Computed values

Compound; Symmetry; Method; Result
CrO6PdTa; P4_2nm; r2SCAN+U; "gap slope with pressure 4.1 meV/GPa; calculated gap slope with log volume -0.95 eV; calculated least direct gap slope with log volume -0.93 eV; log moment slope with log volume 0.27; hydrostatic bulk modulus 233 GPa"
GeNi8Si2; Immm; r²SCAN; "field gradient Vzz (Ge) -1.68 ×10²¹ V/m²; field gradient's asymmetry (Ge) 0.12; quadrupole coupling size (Ge) 7.94 MHz; highest NQR line (Ge) 1.32 MHz; field gradient Vzz (Si) -0.87 ×10²¹ V/m²; field gradient's asymmetry (Si) 0.79"